Calculated properties

Within HISS, a (100)-oriented surface of Ag2HgSiSe4 in I-42m, No. 121 (film 14.6 angstroms in thickness) is found to have an ionization energy of 6.63 eV.
The (100) surface of Al2S3 in C2/m (22.3 Å film) was studied in DFT-LDA, where its ionization energy equals 6.16 eV.
Within r²SCAN, the (010) surface of AcLaS4 in Cm (5.2 Å film) is found to have an ionization energy of 5.21 eV.
A (100)-oriented surface of BaSr3Sb2O in I4mm, No. 107 (film 9.9 angstroms in thickness) was studied in r²SCAN, where its ionization energy equals 2.54 eV.
Within optB88-vdW, the (100) surface of RbLiBr2 in Immm (10.7 Å film) is found to have an ionization energy of 6.05 eV.
Within HSE, V_Br⁰ in a sheet of YFBr2 (36-site supercell) (remark: doubtful) is found to have an ionization energy of 3.97 eV.
Within vdW-DF-cx, a (0001)-oriented surface of NiGeO3 in R-3, No. 148 (film 9.1 angstroms in thickness) is found to have an ionization energy of 4.98 eV.
A (110)-oriented surface of Cu2O in Cmcm, No. 63 (film 13.1 angstroms in thickness) was studied in HSE12s, where its ionization energy equals 6.39 eV. Measurements on Cu2O (Pn-3m) find an ionisation energy of 5.15 eV (photoemission threshold).
The (010) surface of AlNbO4 in C2/c (10.1 Å film) was studied in GGA-PBEsol, where its ionization energy equals 6.97 eV.
Within GGA-PBEsol, a (11-20)-oriented surface of ordered In0.2Ga0.8P0.4Sb0.6 in R3m, No. 160 (film 6.3 angstroms in thickness) is found to have an ionization energy of 4.87 eV.
Within r²SCAN, a (001)-oriented surface of ordered PbSe0.8Te0.2 in Immm, No. 71 (film 10.9 angstroms in thickness) is found to have an ionization energy of 4.64 eV.
Within r²SCAN, a (010)-oriented surface of AuGaSe2 in Pna21, No. 33 (film 12.8 angstroms in thickness) is found to have an ionization energy of 5.94 eV.
Within HISS, a (010)-oriented surface of Ba2ThAg2Se5 in C2/m, No. 12 (film 6.5 angstroms in thickness) is found to have an ionization energy of 4.95 eV.
Within HSE, the (010) surface of Mg2Cd2STe3 in Cm (11.1 Å film) is found to have an ionization energy of 6.11 eV.
Within HISS, a (010)-oriented surface of Li2S in Pnma, No. 62 (film 3.8 angstroms in thickness) is found to have an ionization energy of 5.28 eV.
A (100)-oriented surface of BaYNO in Pca21, No. 29 (film 3.6 angstroms in thickness) was studied in r²SCAN, where its ionization energy equals 2.54 eV.
A (11-20)-oriented surface of SrBi2O6 in P-31m, No. 162 (film 11.2 angstroms in thickness) was studied in r²SCAN, where its ionization energy equals 7.25 eV.
Within HISS, the (11-20) surface of ZnSe in R3m (6.0 Å film) is found to have an ionization energy of 6.73 eV. In the lab, ZnSe (phase not stated) shows an ionisation energy of 6.82 eV (photothreshold).
A sheet of ZrP2O6F2 in P-3m1 (1 layer) was studied in r²SCAN-L, where its ionization energy equals 7.93 eV.
A (100)-oriented surface of Pb4SnSe5 in C2/m, No. 12 (film 6.2 angstroms in thickness) was studied in r²SCAN+rVV10, where its ionization energy equals 4.49 eV.
The (110) surface of SnTe2 in Pa-3 (10.6 Å film) was studied in HSE (remark: doubtful: this k-mesh is coarse for a metal), where its ionization energy equals 4.42 eV.
A (110)-oriented surface of Mg3BN3 in P4/mmm, No. 123 (film 8.7 angstroms in thickness) was studied in SCAN+rVV10, where its ionization energy equals 4.00 eV.
A sheet of PdGeSe4 was studied in HSE12, where its ionization energy equals 6.26 eV.
Within HSE, a (110)-oriented surface of RuOsTe4 in P2/m, No. 10 (film 9.6 angstroms in thickness) is found to have an ionization energy of 4.99 eV.
Within r²SCAN, a (010) film of Ga3Al2NP4 (about 8 Å thick (on the ordered crystal's own axes)) is found to have an ionization energy of 5.81 eV.
Within r²SCAN, the (110) surface of CaMoO4 in I41/amd (5.2 Å film) is found to have an ionization energy of 7.93 eV.
Within vdW-DF3-opt1, a sheet of Ag2WSe4 in I-42m (2 layers) is found to have an ionization energy of 5.28 eV.
Within HSE, a (010)-oriented surface of CsNa2H2F in Immm, No. 71 (film 4.6 angstroms in thickness) is found to have an ionization energy of 4.82 eV.
Within r²SCAN, a (11-20)-oriented surface of Cd4SnS3Te2 in R3m, No. 160 (film 4.1 angstroms in thickness) is found to have an ionization energy of 5.65 eV.
Within r²SCAN, a (100)-oriented surface of ordered CuIn0.5Al0.5Se2 in I-42m, No. 121 (film 11.3 angstroms in thickness) is found to have an ionization energy of 4.81 eV.
Within HSE03, a sheet of HfZr2Se2Te4 in Cm, No. 8 (thickness 1 layer) is found to have an ionization energy of 4.98 eV.
A (010)-oriented surface of Rb4NiO4 in C2/m, No. 12 (film 6.3 angstroms in thickness) was studied in HISS (remark: doubtful: this k-mesh is coarse for a metal), where its ionization energy equals 2.61 eV.